Task: estimate the rVV10 result for ordered Sn<sub>0.5</sub>Ge<sub>0.5</sub>Se<sub>2</sub> (space group C2/m) (remark: without LO-TO splitting).
Answer: highest phonon wavenumber at q = 0 (without LO–TO splitting) 232 cm⁻¹

Task: estimate the PET-OMat-S (machine-learned potential) result for PbSc<sub>3</sub> (space group P6<sub>3</sub>/mmc) (remark: without LO-TO splitting).
Answer: highest phonon wavenumber at q = 0 (without LO–TO splitting) 222 cm⁻¹

Q: What does hybrid DFT (HSE06) give for Cu2AlBSe4 (space group I-4) (remark: without LO-TO splitting)?
A: The highest phonon wavenumber at q = 0 (without LO–TO splitting) is 568 cm⁻¹.

Q: What does DFT (PBEsol) give for Al<sub>4</sub>In<sub>3</sub>P<sub>7</sub> (space group R3m) (remark: without LO-TO splitting)?
A: The highest phonon wavenumber at q = 0 (without LO–TO splitting) is 460 cm⁻¹.

Task: estimate the optB88-vdW result for NiAs-type nickel monoantimonide (remark: without LO-TO splitting).
Answer: highest phonon wavenumber at q = 0 (without LO–TO splitting) 237 cm⁻¹

Q: What does rev-vdW-DF2 give for Ta3In (space group P4/mmm) (+2.4% biaxial strain in the (100) plane) (remark: without LO-TO splitting)?
A: The highest phonon wavenumber at q = 0 (without LO–TO splitting) is 173 cm⁻¹.

Task: estimate the PET-OMat-S (machine-learned potential) result for Cu<sub>2</sub>Pt<sub>3</sub> (space group R-3m) (at 12 GPa) (remark: without LO-TO splitting).
Answer: highest phonon wavenumber at q = 0 (without LO–TO splitting) 267 cm⁻¹

Q: What does DFT (PBEsol) give for BLaPtRh<sub>2</sub> (space group P4/mmm) (on the lattice of YRh2PtB) (remark: without LO-TO splitting)?
A: The highest phonon wavenumber at q = 0 (without LO–TO splitting) is 603 cm⁻¹.

Q: What does GAM give for CdHg<sub>4</sub>Se<sub>2</sub>Te<sub>3</sub> (space group R3m) (remark: without LO-TO splitting)?
A: The highest phonon wavenumber at q = 0 (without LO–TO splitting) is 142 cm⁻¹.

Task: estimate the DFT (r2SCAN) result for Ba<sub>2</sub>H<sub>2</sub>Se (space group I4/mmm) (remark: without LO-TO splitting).
Answer: highest phonon wavenumber at q = 0 (without LO–TO splitting) 857 cm⁻¹

Q: What does hybrid DFT (HSE06) give for Mn<sub>2</sub>Sn (space group I4/mmm) (remark: doubtful: it relaxed to a cell whose proportions differ from the given one's by over 8%; without LO-TO splitting)?
A: The highest phonon wavenumber at q = 0 (without LO–TO splitting) is 212 cm⁻¹.

Task: estimate the rVV10 result for Ge<sub>5</sub>P<sub>6</sub>Sn (space group Cm) (at 6 GPa) (remark: without LO-TO splitting).
Answer: highest phonon wavenumber at q = 0 (without LO–TO splitting) 375 cm⁻¹